| formula | symmetry | system | theory | remark | result |
|---|---|---|---|---|---|
| hexagonal Ba₃Sr₃Ca | P6₃/m, hexagonal | (0001) surface plane, film 6.9 angstroms in thickness | r²SCAN+SOC | doubtful: it includes the strain energy of another functional's geometry | E_surf 0.4 J/m2 |
| monoclinic K₂IrBr₆ | C2/m, monoclinic | - | GGA-PBEsol | - | computed Eg 0.0 eV |
| Cd5HgSe4Te2 | Cm | neutral Te interstitial, 36-atom cell, from the pure elements | r²SCAN-L | doubtful: it includes the strain energy of another functional's geometry | formation energy 1.8 eV |
| rhombohedral Mg₂SeI₂ | R3̄m, rhombohedral | 2D sheet, 1 ML | HSE12 | - | computed lowest direct bandgap 4.337 eV |
| monoclinic La₂PdNiCu | P2₁/m, monoclinic | (1 1 0) surface plane, film 14.1 angstroms in thickness | HSEsol | doubtful: it includes the strain energy of another functional's geometry | E_surf 1.2 J/m2 |
| tetragonal YCuBC | P4/nmm, tetragonal | (1 0 0) surface plane, film 7.1 angstroms in thickness | r²SCAN | - | density of electronic states g(E) within roughly 0.2 eV on either side of the Fermi level 0.388 states/eV per atom |
| orthorhombic MnBiO₄ | Cmmm, orthorhombic | cadmium-on-manganese substitution (CdMn), substitution level 1/4 | r²SCAN | doubtful | substitution energy 2.9 eV |
| Co2As | P-62m | P substituting for As (site 1 of 2), 1 in 9 | PET-OMat-S (machine-learned potential) | - | substitution energy -1.4 eV |
| NdBr3 | Cmcm | sheet, 1 layer | rVV10+SOC | - | IP 6.7 eV |
| monoclinic CrWN₂ | Cm, monoclinic | niobium-on-tungsten substitution (NbW), substitution level 1/8 | r²SCAN | - | density of electronic states g(E) within roughly 0.4 eV on either side of the Fermi level 0.342 states/eV per atom; spin polarization near the Fermi level 1.39 %; total spin moment ms of the cell 0.249 μ_B; maximum spin magnetic moment on a single atom 2.921 μ_B |
| tetragonal NaAlPo₂ | I4/mcm, tetragonal | - | GGA-PBEsol | - | atomic volume 30 Å3/atom |
| monoclinic IrSnS₄ | C2/m, monoclinic | 2D sheet, 2L | DFT-LDA | - | density of electronic states g(E) within roughly 0.2 eV on either side of the Fermi level 0.614 states/eV per atom |